r2SCAN meta-GGA predicts that H trapped at a vacancy of Nb in niobium nitride in P$\bar{6}$m2 (H coordination: 2 Nb + 4 N) has a minimum H-Nb distance of 1.83 Å, a minimum H-N distance of 2.26 Å and a H–vacancy distance (vacancy on the nearest ideal Nb site) of 1.48 Å.